First-principles data

Q: What does r2SCAN+rVV10 give for the CaCN₂(011̄2) (R3̄m)/Cu₂O(110) (Pn3̄m) interface?
A: The minimum atom–atom distance between film and substrate is 1.88 Å.

Q: What does r2SCAN+rVV10 with HSE06 band edges give for F-43m AlAs(111)A on P-3m1 La2O3(0001)?
A: The valence band offset (film relative to the substrate) is 3.26 eV and the conduction band offset (film relative to the substrate) is -0.0353 eV.

Q: What does r2SCAN+rVV10 with HSE06 band edges give for monolayer WSe2 on Rh(110) (remark: this method failed a lab check: a barrier's change between two contacts, against spectra)?
A: The n-SBH is 0.913 eV and the p-SBH is 0.836 eV.

Task: estimate the r2SCAN+rVV10 result for the CeO₂(111)–Ni(111) interface (remark: this method failed a lab check: a work of adhesion's change between two substrates).
Answer: separation work 1.86 J/m2, work of adhesion (limited to the metal's work of cohesion) 1.86 J/m2 and contact angle θ 104 deg

Q: What does r2SCAN+rVV10 with HSE06 band edges give for P21/m In6S7(001) on Fd-3m C(111)?
A: The valence band offset (film relative to the substrate) is 1.54 eV and the conduction band offset (film relative to the substrate) is -3.06 eV.

Q: What does r2SCAN+rVV10 give for the Ge(110) (Fd3̄m)/CuAlSe₂(110) (I4̄2d) interface?
A: The ideal work of separation (W_sep) is 1.52 J/m2, the minimum atom–atom distance between film and substrate is 2.30 Å and the interface dipole (ID) is 0.0811 eV.

Task: estimate the r²SCAN result for the interface between Pb₃Ti and a-ZrO₂ (remark: a learned potential made the glass).
Answer: work function of the metal surface exposed by separating the interface 3.71 eV and W_sep (unrelaxed) 1.01 J/m2

Q: What does HSE06 with spin–orbit coupling give for the junction between SiGe (Ge fraction 0.1875) and SiGe (Ge fraction 0.96875), strained to Si₀.₂₈₁₂₅Ge₀.₇₁₈₇₅ (001)?
A: The conduction band offset (second layer relative to the first layer) is 0.578 eV, the valence band offset (first layer relative to the second layer) is -0.545 eV, the calculated band gap of the first layer is 0.707 eV and the calculated band gap of the second layer is 0.740 eV.